Calculated properties

crystal	symmetry	case	method	remark	result
Ti5Pd	P4/mmm, #123	-	PET-OMat-S (machine-learned potential)	-	formation energy -0.19 eV/atom
Fe5Al4Si	P4/mmm	(110) surface, 4.0 Å film	PBEsol+SOC	doubtful	density of states within about 0.2 eV of the Fermi level 0.987 states/eV per atom